Simulation summary

The reaction Al(en)* + 3 F* → Al vacancy + AlF3(en)(g) (en = ethylenediamine) at a top Al atom (originally bonded to 6 F) on 6-coordinate surface site on α-AlF$_3$(01$\bar{1}$2) (periodic surface cell, 1.92 nm² in area) was studied in rev-vdW-DF2//r²SCAN+rVV10 (remark: not checked against measurements), where its etch product desorption energy equals 6.50 eV.
Within rev-vdW-DF2//r²SCAN+rVV10, the reaction W(CO)4* → W(CO)4(g) at the added W atom (originally bonded to 4 W) on W(110) with an adatom (1.77 nm² cell) (remark: not checked against measurements; a state may be metastable) is found to have an etch product desorption energy of 6.71 eV.